Computed values

Task: estimate the HISS result for the (11-20) face of HgZn3S3Se (R3m) (5.9 Å slab).
Answer: CBM depth below vacuum 3.62 eV

Task: estimate the HSE03 result for the (100) face of TaW6 (I4/mmm) (7.9 Å slab).
Answer: DOS near E_F (about ±0.2 eV) 0.803 states/eV per atom

Task: estimate the PBEsol+DMFT result for the (001) face of TiAl8 (I4/mmm) (3.9 Å slab).
Answer: largest long-lived d-shell local moment in the paramagnetic state 0.367 μB, maximum equal-time d-shell moment 1.738 μB and quasi-particle mass in units of the bare band mass 1.133

Q: What does LDA (VWN) give for Ge2TeSe (P4/mmm) (remark: doubtful: it includes the strain energy of another functional's geometry)?
A: The ΔE_mix vs. Fm-3m GeTe and Fm-3m GeSe is 35.37 meV per atom.

Q: What does DFT-HSE06 give for the (0001) face of Au2Ag3 (R-3m) (11.8 Å slab)?
A: The DOS near E_F (about ±0.2 eV) is 0.241 states/eV per atom.

Q: What does rev-vdW-DF2 give for ZrHf2Se6 (P-31m) (remark: doubtful: the gap is so narrow that the bands may be inverted)?
A: The directional harmonic mean hole mass ⟨1/m_h*⟩⁻¹ is 0.278 mₑ.

Task: estimate the DFT-r2SCAN result for oxygen substituting for phosphorus (next to 3 Ca and 4 Zn) in Ca2Zn2P3 (P-1) (1/12 substitution) (remark: doubtful: the moment doesn't fit the electron count, so bands are partly filled on this k-mesh).
Answer: calculated E_gap (HOMO-LUMO) 0.000 eV

Q: What does vdW-DF3-opt1 give for the (100) face of TaNi4Ga (C2/m) (8.5 Å slab)?
A: The DOS near E_F (about ±0.2 eV) is 0.661 states/eV per atom.

Task: estimate the DFT-HSE06 result for CoCu (R-3m) (remark: doubtful: the cells may be in different spin or electronic states, so their differences needn't come from the stated change).
Answer: DOS near E_F (about ±0.2 eV) 0.336 states/eV per atom and spin polarization near the Fermi level -35.60 %

Task: estimate the DFT-r2SCAN result for Sc8Te5S3Se2 (P1).
Answer: cell volume per atom 24.2 A^3/atom

Q: What does MACE-MPA-0 (machine-learned potential) give for Mg4NiRhCo2Sb4 (I222)?
A: The bulk modulus is 69 GPa.

Task: estimate the DFT-PBEsol result for Sb substituting for Se (site 1 of 3) in CdHgSeTe (P3m1) (1 in 9).
Answer: energy of substitution 1.26 eV